DFT results

DFT (PBEsol) run on NaLuW (space group I-4, tetragonal) finished: magnetization M = 0.0 μ_B/atom
DFT (PBE) run on BaZnSb2 (space group I4/mmm, tetragonal) finished: magnetization M = 0.0 μ_B/atom
r2SCAN meta-GGA run on CsMnFeN2 (space group I-4m2, tetragonal) finished: magnetization M = 0.0 μ_B/atom
r2SCANh run on PbMg(CO3)2 (space group R32) finished: magnetization M = 0.0 μ_B/atom
r2SCAN+rVV10 run on CeCI (space group C2/m) finished: magnetization M = 0.0 μ_B/atom
r2SCAN meta-GGA run on Th2Co11Ni6 (space group R-3m, rhombohedral) finished: magnetization M = 1.1 μ_B/atom
r2SCAN+U run on Ba2FeGeO6 (space group R-3m, rhombohedral) finished: magnetization M = 0.0 μ_B/atom
DFT (PBE) run on CaZnSbF (space group P4/nmm) finished: magnetization M = 0.0 μ_B/atom